Computed values

According to r2SCAN+rVV10, Na2TlAsCl6 (R3, #146) has a formation energy per atom of -1.4 eV/atom.